Computed values

| compound | symmetry | case | theory | remark | result |
|---|---|---|---|---|---|
| an extra Fe atom in hydrogenated amorphous silicon carbonitride (SiCN:H) with 39% H | - | charge 0, mean over cells | r2SCAN | not checked against measurements; the glass is a bond-switching model; charge or spin leaves the guest in some cells; an electronic state is unsure | barrier to migrate 10 Å from its lowest site 2.47 eV |
| second transition state in the aqueous cleavage of the Si-B bond of SiH2(OH)-BH3⁻ (a cluster model of boron-doped silicon) by water (helped by H3PO4) | - | 3 further explicit waters, etchant at 1 mol/L, direct path with no adduct; at this point: Si-O forms and Si-B breaks | ωB97M-V/SMD//B3LYP-D4 | - | Si-B Wiberg bond order (bond to the leaving group) 0.27; intrinsic atomic orbital charge on the central Si 1.24 e; intrinsic atomic orbital charge on the leaving B -0.34 e; Si-O Wiberg bond order (forming bond) 0.12 |
| CoSi<sub>2</sub> | Fm-3m | (111) cleavage through a layer of substitutional W on Co sites, fluorite-type structure, 2.05 W per nm² or 1 per 4 primitive cells of the plane, neutral cell, cut between atomic planes 1.53 Å apart, with Si outermost on both sides | RPBE on rescaled r2SCAN geometries | not checked against measurements | change in the relaxed work of separation per W atom (its segregation energy from the crystal to the new surface, negative if it embrittles) -0.71 eV; relative change in the relaxed work of separation (from the pure crystal's) -8.6 %; relaxed work of separation (both faces together) 2.40 J/m² |
| Nb_5 cluster on the clean distorted cubic TaN(100) surface | - | unreacted with the surface | RPBE | the same calculation in r2SCAN+rVV10 missed its lab check; rests on an intact structure that is metastable against reacting with the surface; a soft, vacancy-free slab, unlike the real crystal | energy of the heaped or upright form less the flat-lying form 0.20 eV |
| the reaction Si3H8* → SiH3SiH2* + SiH3* on Si-terminated NiSi2(111) precovered with 1.7 PF3 per nm² | - | 1.15 nm² cell | RPBE//rev-vdW-DF2 | only an estimate, as no saddle converged; the reactant is unbound in this method, so this means little | activation barrier from the adsorbed reactant 1.05 eV |
| bixbyite In<sub>2</sub>O<sub>3</sub> | - | N–Ga defect pair (NO–GaIn), charge +3, C1 symmetry, atom: the defect's N, with 1 O and 1 Ga as neighbours | r2SCAN | - | bond angle O-N-Ga 97 degrees |
| encounter complex for gas-phase conversion of InH<sub>2</sub>F and BH<sub>3</sub> into InH<sub>3</sub> and BH<sub>2</sub>F by ligand exchange | - | singlet | ωB97M-V//ωB97X-D3(BJ) | not checked against measurements | enthalpy at 298 K relative to the separated reactants -108.2 kJ/mol |
| bare rutile SnO<sub>2</sub>(110) | - | ordered monolayer of the phosphonic acid C6H7O3P (R-PO(OH)2 → RPO3H* + H*, R = phenyl, H* on a surface anion) | r2SCAN+rVV10 on rev-vdW-DF2 geometries | not checked against measurements; sensitive to the slab's thickness; a small difference, which magnifies errors; at one density or more, not every molecule is bonded to the surface; at one density or more, protons moved, so the layer isn't quite the equation's product; at one density or more, a proton has passed between the heads, so the equation gives their average form | reaction energy per added molecule (on going from 3.11 to 4.66 per nm², negative if favourable) -1.3 eV |
| reaction Zr(cyclo[C(CH3)CHCCHCH])(MeCp)* → Zr(MeCp)* + cyclo[C(CH3)CHCCHCH]* on Al-terminated D023-ZrAl3(110) | - | - | r2SCAN+rVV10//rev-vdW-DF2 | the same calculation in rev-vdW-DF2 missed its lab check; an adsorbate's ring lies on the surface, and has nearly left its metal; the saddle has no imaginary mode on a rigid slab; the barrier may be too low, as DFT didn't follow the whole path; DFT didn't follow the whole path | activation barrier from the adsorbed reactant 1.28 eV |
| bond-switch-generated a-SiO<sub>2</sub> of normal density | - | one Cl2 molecule, at one cell's lowest site, centred 3.1 Å from the nearest atom of the undisturbed glass, closest contact Cl to O 3.15 Å, at rest | r2SCAN+rVV10 | the glass is a bond-switching model | harmonic wavenumber of the guest with the glass held still (highest mode) 550 cm-1; harmonic wavenumber of the guest with the glass held still (2nd highest mode) 110 cm-1; harmonic wavenumber of the guest with the glass held still (3rd highest mode) 100 cm-1; harmonic wavenumber of the guest with the glass held still (4th highest mode) 70 cm-1; harmonic wavenumber of the guest with the glass held still (5th highest mode) 40 cm-1; harmonic wavenumber of the guest with the glass held still (6th highest mode) 20 cm-1 |
| m-HfO<sub>2</sub>(010) between W(110) electrodes | - | O atom (bonded to 4 Hf at 2.15 to 2.74 Å; 2.0 Å from the defect's centre; 3.9 Å into the monoclinic HfO2(010) from the electrode's outer plane) at an O vacancy (4.4 Å into the monoclinic HfO2(010) from the electrode's outer plane) in a stack | LAK ΔSCF on r2SCAN geometries | atoms' shifts narrowly missed their lab check; one small model of the interface; a lower structure may be missing | core-level O 1s binding-energy shift (relative to the same atom without the defect) 0.36 eV |
| aqueous cleavage of the Si-N bond of Si(SiH3)(NH2)2-NHSiH3 (a cluster model of silicon-rich nitride) by HF with H3O⁺ | - | 3 further explicit waters, etchant at 1 mol/L, its parts already together, associative path | LC-ωPBE-D3(BJ)/SMD//B3LYP-D4 | this method missed its lab check | Gibbs energy of the first transition state relative to the separated reactants (Si-O forms, 25 °C) -22.1 kJ/mol; Gibbs energy of the first intermediate relative to the separated reactants (adduct, 25 °C) -41.3 kJ/mol; Gibbs energy of the third transition state relative to the separated reactants (Si-F forms and 2 H transfers, 25 °C) -45.0 kJ/mol |
| a-WO<sub>3</sub> | - | reaction W-O + NH3 → W-NH2 + H-O of one molecule with one W-O bond, at one 1.93 Å bond picked as typical, with the attacked W bonded to 6 O, and the leaving O to 2 W at an angle of 109° to the bond | r2SCAN on r2SCAN+rVV10 geometries | the same calculation in r2SCAN+rVV10 missed its lab check on reaction energies; a learned potential made the glass; its cells are open ones, with large voids; the search is unsure in glasses with a metal; the attacked bond doesn't fully break | reaction energy (from the free gas and the empty glass, negative if favourable) 0.28 eV |
| non-crystalline In-Zn oxide of metal composition In:Zn = 1:2 | - | Zn atom (bonded to 4 O; 2.63 Å from the defect) at interstitial H (charge +1; as a hydroxyl; nearest metals Zn at 2.3 Å, Zn at 2.4 Å, Zn at 2.6 Å, Zn at 2.6 Å and Zn at 2.6 Å) | r2SCAN | not checked against measurements; a learned potential made the glass; without the cell's charged background, about 0.2 eV higher per unit of positive charge; with the core hole its sign may differ | initial-state Zn 1s binding-energy shift (relative to its element's mean in the defect-free film) 0.27 eV; initial-state Zn 1s binding-energy shift (relative to the same atom without the defect) 0.35 eV |
| the reaction Ti(CH3CH(CH3)O)* → Ti* + CH3CH(CH3)O* on Si/Ti-terminated Ti5Si3(0001) | - | - | harmonic transition-state theory on optB88-vdW//rev-vdW-DF2 | the same calculation in rev-vdW-DF2 missed its lab check on barriers; the program warned about an electronic state | log10 of the forward rate constant in s⁻¹ (200 °C) 5.2; log10 of the forward rate constant in s⁻¹ (300 °C) 6.4; log10 of the forward rate constant in s⁻¹ (400 °C) 7.3; log10 of the backward rate constant in s⁻¹ (300 °C, per site at unit coverages) 2.4 |
| gaseous AlF3(SMe2) | - | name: (dimethyl sulfide)trifluoroaluminium | binary-encounter-Bethe (BEB) theory on Hartree-Fock orbitals with an ωB97M-V threshold | this method missed its lab check | peak total electron-impact ionization cross section 12.8 Å² |
| the transition state of the gas-phase protolysis SiH2I2 + CH3CH2OH → SiH2IOCH2CH3 + HI | - | singlet path | ωB97X-D3(BJ) | - | Si-I distance (breaking bond) 2.93 Å; Si-I Mayer bond order (breaking bond) 0.53; H-O distance (breaking bond) 1.03 Å; H-O Mayer bond order (breaking bond) 0.73; Si-O distance (forming bond) 1.79 Å; Si-O Mayer bond order (forming bond) 0.76 |
| single Mn adatom at a close-packed step of Ir(100) | - | - | RPBE | the same calculation in r2SCAN+rVV10 missed its lab check on metal adatoms | adsorption energy at the step's foot, from the free atom (negative if bound) -4.292 eV |
| diffusion of the interstitial H along the coincidence interface of Al-terminated θ-CuAl2(001) with two sheets of graphene | - | matched at 3:20 surface cells, rotated by 15°, graphene strained by 3.5% and -0.4% | RPBE+D4 | the same calculation in r2SCAN missed its lab check; an idealized interface; its electronic state is unsure; its dispersion energy is unsure | segregation energy from the same defect in bulk CuAl2 (negative if bound) -0.47 eV |
| monoclinic ZrO2 | P21/c | Al on Zr's site next to La on Zr's site, charge -1, spin 1/2, about C1 symmetry, nucleus: Zr with 7 O at 2.08 to 2.22 Å, 3.1 Å from the atom with the most spin | PBEsol on HSE06 geometries | this charge is never the stable one; the isotropic part is numerically unsure by about 3 MHz; the isotropic part lacks core polarization | isotropic ⁹¹Zr hyperfine coupling a 5.22 MHz |
| splitting of Rh(CH<sub>2</sub>CHCH<sub>2</sub>)<sub>2</sub>(CH<sub>2</sub>CHCH)* into co-products Rh(CH<sub>2</sub>CHCH<sub>2</sub>)<sub>2</sub>* and CH<sub>2</sub>CHCH* on the (100) face of rhodium | - | - | harmonic transition-state theory on RPBE//rev-vdW-DF2 | a bond is so stretched that an adsorbate may be little more than its pieces; the path may not begin at the reactant's pose | log10 of the forward rate constant in s⁻¹ (200 °C) 11.4; log10 of the forward rate constant in s⁻¹ (300 °C) 11.8; log10 of the forward rate constant in s⁻¹ (400 °C) 12.0 |
| non-crystalline Ga-Zn oxide of metal composition Ga:Zn = 1:5 | - | O atom (neighbours Zn at 1.94 Å (which has 3 O), Zn at 1.96 Å (4 O), Zn at 2.01 Å (4 O), Zn at 2.03 Å (4 O); 2.75 Å from the defect) at an O vacancy holding one H (charge -1; as H on metal; the missing O was bonded to 5 Zn; nearest metals Zn at 2.0 Å, Zn at 2.0 Å, Zn at 2.2 Å, Zn at 2.4 Å and Zn at 2.5 Å) | HSE06 ΔSCF on r2SCAN geometries | not checked against measurements; a learned potential made the glass; it may ionize in a larger cell; metals trap two of the electrons, and in HSE06 such forms are almost never as stable as charge +1; without the cell's charged background, about 0.2 eV higher per unit of positive charge | core-level O 1s binding-energy shift (relative to its element's mean in the defect-free film) -0.14 eV |
| non-crystalline Ga-Zn oxide of metal composition Ga:Zn = 5:1 | - | O atom (bonded to 2 Ga and 1 Zn; 3.43 Å from the defect) at an O vacancy with one H 2.4 Å away (charge -1; as H on metal; the missing O was bonded to 2 Ga and 1 Zn; the metals nearest to the vacant site are Ga at 1.5 Å, Zn at 1.7 Å, Ga at 2.1 Å, Ga at 2.6 Å and Ga at 2.9 Å) | HSE06 on r2SCAN geometries | such values missed their lab check; a learned potential made the glass; metals trap two of the electrons | quadrupole coupling C_Q of ¹⁷O -5.44 MHz |
| CdHfO<sub>3</sub> with the perovskite structure | - | stress-free, space group R3c, pseudocubic axes a ≤ b ≤ c | PBEsol | the same calculation in r2SCAN+rVV10 missed its lab check | soft-mode share of the ionic permittivity along a 0.15; soft-mode share of the ionic permittivity along b 0.15 |